Computed values

Crystal; Space group; Functional; Result
Sr2Nb5O9; P4/mmm, no. 123; Meep, on r²SCAN; "248 nm extinction ratio as a wire-grid polarizer 21.3 dB; transmission of the wire grid at 248 nm 51 %"
LiYMgWN4; Pna21; DFT-r2SCAN; atomic volume 13.8 A^3/atom